At the transition-state theory on optB88-vdW//r²SCAN+rVV10 level, the reaction C5H9O2* + H2O → tBuCOOH + OH* at a full inhibitor layer of pivalic acid (bound by tBuCOOH + OH* → C5H9O2* + H2O; 3.3 per nm²) on amorphous HfO2 with 6.7 OH/nm² (1.19 nm² supercell, gas pressure 10 Pa) (remark: r2SCAN+rVV10 missed its lab check on layers' densities and losses; a higher saddle may lie on the way; includes a rearrangement of the surface; one patch of a glass that a learned potential made) shows a log10 of the site-normalized net reaction rate in s⁻¹ at 150 °C, with competing channels neglected of -4.4, a log10 of the site-normalized net reaction rate in s⁻¹ at 250 °C, with competing channels neglected of -2.3, a log10 of the site-normalized net reaction rate in s⁻¹ at 350 °C, with competing channels neglected of -1.2 and a log10 of the site-normalized net reaction rate in s⁻¹ at 450 °C, with competing channels neglected of -0.8.

According to transition-state theory on r²SCAN+rVV10, the reaction O-H* + Ru(EtCp)2 → O-Ru(EtCp)* + EtCpH (Ru(EtCp)2 = bis(ethylcyclopentadienyl)ruthenium) at a full inhibitor layer of aniline (bound by aniline + OH* → C6H6N* + H2O; 2.7 per nm²) on amorphous MoO3 with an OH density of 4.1 nm⁻², as a model of native Mo oxide (1.46 nm² supercell, gas pressure 10 Pa) (remark: not checked against measurements; a higher saddle may lie on the way; a surface atom is drawn up, over an unknown barrier; no saddle was found; one patch of a glass that a learned potential made; the products lie above the transition state; with estimated vibrations) has a log10 of the site-normalized net reaction rate in s⁻¹ at 150 °C, with competing channels neglected of -16.0, a log10 of the site-normalized net reaction rate in s⁻¹ at 250 °C, with competing channels neglected of -12.1 and a log10 of the site-normalized net reaction rate in s⁻¹ at 350 °C, with competing channels neglected of -9.4.

According to transition-state theory on HSE06-D3(BJ)//r²SCAN+rVV10, the reaction O-[C3H9Si]* + HfCl4 → O-HfCl3* + [C3H9Si]Cl at a full inhibitor layer of (dimethylamino)trimethylsilane (bound by SiMe3(NMe2) + H* → SiC3H9* + C2H7N; 3.4 per nm²), less one molecule per cell, on Si(100)-(2×1), with one OH and one H on each dimer, and every OH on the same side of the row (1.18 nm² cell, gas at 10 Pa) (remark: not checked against measurements; with estimated vibrations) has a log10 of the site-normalized net reaction rate in s⁻¹ at 150 °C, with competing channels neglected of -14.1, a log10 of the site-normalized net reaction rate in s⁻¹ at 250 °C, with competing channels neglected of -11.5 and a log10 of the site-normalized net reaction rate in s⁻¹ at 350 °C, with competing channels neglected of -9.9.

According to transition-state theory on optB88-vdW//r²SCAN+rVV10, the reaction Hf(NEtMe)4 → C12H31HfN4* + H* (by C-H scission, on the surface's metal atoms; Hf(NEtMe)4 = tetrakis(ethylmethylamido)hafnium) on distorted cubic TaN(100), bare (1.54 nm² supercell, gas pressure 10 Pa) (remark: r2SCAN+rVV10 missed its lab check on sticking probabilities; a structure isn't fully relaxed; its electronic state is in doubt; the ideal slab's distortion is peculiar to this cell; with estimated vibrations) has a log10 of the site-normalized net reaction rate in s⁻¹ at 150 °C, with competing channels neglected of 1.0, a log10 of the site-normalized net reaction rate in s⁻¹ at 250 °C, with competing channels neglected of 3.2, a log10 of the site-normalized net reaction rate in s⁻¹ at 350 °C, with competing channels neglected of 4.0 and a log10 of the site-normalized net reaction rate in s⁻¹ at 450 °C, with competing channels neglected of 4.0.